First-principles data

Crystal & Symmetry & Theory & Computed band gap [eV] \\
\hline
elpasolite Cs2NaEuF6 & - & HSE & 5.22 \\
ScV2Ge & No. 99 & r²SCAN & 0.00 \\
Ba3MgMn6Cu2As6Te2 & No. 44 & HSEsol & 0.48 \\
CsPbAsSe3 & No. 198 & HSE & 1.82 \\